Within PET-OMat-S (machine-learned potential), Al3Hf2 (Fdd2, No. 43) is found to have a mean atomic volume of 18.2 Å³ per atom.
Within rigid-ion Morse (force field), SnSiO4 (Pmn2_1, No. 31) is found to have a mean atomic volume of 10.1 Å³ per atom.
Within optB88-vdW, Sn3Si11C2 (Cm, No. 8) is found to have an average DOS within approximately ±0.4 eV of the Fermi level of 0.190 states/eV per atom.
Within PET-OMAD-S (machine-learned potential), hexagonal antiperovskite Ba3NSb (P6_3/mmc, No. 194) is found to have a formation energy per atom of -0.88 eV per atom.
Within RPBE, a (001) slab of SnIn2 (~7 Å slab cut parallel to the {110} planes of the tetragonal parent structure) is found to have an average DOS within approximately ±0.2 eV of the Fermi level of 0.475 states/eV per atom.
BiZnMgSbN4 (I-4m2, No. 119) was studied in r²SCAN, where its average DOS within approximately ±0.4 eV of the Fermi level equals 0.165 states/eV per atom.
A (100) slab of GaCuS2 (Pmn2_1, No. 31) (slab thickness = 5.7 Å) was studied in PBE, where its electron affinity (EA) equals 4.34 eV.
Within SevenNet-l3i5 (machine-learned potential), Zn2CdMgO4 (P1, No. 1) is found to have a mean atomic volume of 13.4 Å³ per atom.
ZnMgF4 (Cmmm, No. 65) was studied in LDA+U, where its conduction-band effective mass equals 0.50 m_e.
A neutral S-on-P antisite (S_P) in MnPS3 (C2/m, No. 12) (30-atom host supercell, chemical potentials taken from the elemental phases) was studied in PET-OMat-S (machine-learned potential) (remark: doubtful: it includes the strain energy of another functional's geometry), where its ΔEf equals 2.33 eV.
Al3In5P7As (Cm, No. 8) was studied in PBE (remark: doubtful: it includes the strain energy of another functional's geometry), where its formation energy per atom equals -0.35 eV per atom.
Within PBE+D3(BJ), a Te substitutional on As (Te_As) (site 3 of 3) in Al4In3P4As3 (Cm, No. 8) (site fraction 1/9) (remark: doubtful) is found to have a net spin magnetisation per cell of 0.334 Bohr magnetons and a maximum spin magnetic moment on a single atom of 0.014 Bohr magnetons.